DFT results

LiHTe [P21/m] by HSE06 hybrid DFT → effective mass of electrons 0.31 m_e
monoclinic lithium yttrium oxide (Li5YO4) [C2/m, No. 12] by r2SCAN+D3(BJ) → hole eff. mass (directional harmonic avg.) 1.322 m_e
cubic rhodium silicide (RhSi) [P213, No. 198], lattice parameters set to CoSi values by LAK → calculated band gap 0.00 eV
tetragonal intermetallic ReFe4 [I4/mmm, No. 139] by r2SCAN meta-GGA → lowest Γ-point phonon frequency excluding acoustic modes (imaginary reported as negative) 136.2 cm-1
monoclinic ordered In2.5Ga0.5Te2 [C2/m, No. 12] by GGA-PBEsol → formation energy from the elements -0.22 eV/atom
hexagonal cesium magnesium bromide (CsMgBr3) [P63/mmc, No. 194] by GGA-PBEsol → elastic constant C33 43.32 GPa, elastic constant C44 1.42 GPa, VRH Poisson's ratio 0.337
MgCd2HgSe4 [I-42m], +2.4% biaxial strain in the (001) plane by r2SCAN meta-GGA → calculated Eg (direct) 0.989 eV
tetragonal K2FeGeTe4 [I-42m, No. 121] by r2SCAN+rVV10 → cell volume per atom 31.7 Å³ per atom